Computed values

formula; space group; method; result
BaGa2Sn4; Cmmm, #65; DFT-r2SCAN; "ω_p 5.94 eV; r.m.s. Fermi speed 9.16 ×10⁵ m/s; ρ·λ 13.7 ×10⁻¹⁶ Ω m²; min. plasma freq. 3.67 eV; maximum plasma frequency 6.92 eV; resistivity scaling figure of merit ρλ for the best axis 10.5 ×10⁻¹⁶ Ω m²"
Ti4MoFe3; P4/mmm, #123; DFT-r2SCAN; "ω_p 4.42 eV; r.m.s. Fermi speed 4.56 ×10⁵ m/s; ρ·λ 12.1 ×10⁻¹⁶ Ω m²; min. plasma freq. 2.86 eV; maximum plasma frequency 5.03 eV; resistivity scaling figure of merit ρλ for the best axis 9.25 ×10⁻¹⁶ Ω m²"
Co5Zn3; Cmmm, #65; DFT-r2SCAN; "ω_p 5.34 eV; r.m.s. Fermi speed 5.35 ×10⁵ m/s; ρ·λ 12.5 ×10⁻¹⁶ Ω m²; min. plasma freq. 4.84 eV; maximum plasma frequency 5.90 eV; resistivity scaling figure of merit ρλ for the best axis 11.3 ×10⁻¹⁶ Ω m²"
Sr5PdAg2; Pbam; DFT-r2SCAN; "ω_p 2.58 eV; r.m.s. Fermi speed 3.76 ×10⁵ m/s; ρ·λ 29.2 ×10⁻¹⁶ Ω m²; min. plasma freq. 2.32 eV; maximum plasma frequency 2.79 eV; resistivity scaling figure of merit ρλ for the best axis 25.6 ×10⁻¹⁶ Ω m²"
Ca3MgRh8; R3m, #160; DFT-r2SCAN; "ω_p 4.35 eV; r.m.s. Fermi speed 3.35 ×10⁵ m/s; ρ·λ 10.0 ×10⁻¹⁶ Ω m²; min. plasma freq. 4.15 eV; maximum plasma frequency 4.44 eV; resistivity scaling figure of merit ρλ for the best axis 9.63 ×10⁻¹⁶ Ω m²"
CoPdPt2; R-3m; DFT-r2SCAN; "ω_p 6.84 eV; r.m.s. Fermi speed 5.64 ×10⁵ m/s; ρ·λ 6.74 ×10⁻¹⁶ Ω m²; min. plasma freq. 4.15 eV; maximum plasma frequency 7.85 eV; resistivity scaling figure of merit ρλ for the best axis 5.10 ×10⁻¹⁶ Ω m²"
Pd2Se3; Pbcn, #60; DFT-r2SCAN; "ω_p 3.25 eV; r.m.s. Fermi speed 3.97 ×10⁵ m/s; ρ·λ 19.8 ×10⁻¹⁶ Ω m²; min. plasma freq. 3.03 eV; maximum plasma frequency 3.45 eV; resistivity scaling figure of merit ρλ for the best axis 17.3 ×10⁻¹⁶ Ω m²"
Cs4Au3; I-43d; DFT-r2SCAN; "ω_p 1.40 eV; r.m.s. Fermi speed 1.63 ×10⁵ m/s; ρ·λ 44.8 ×10⁻¹⁶ Ω m²"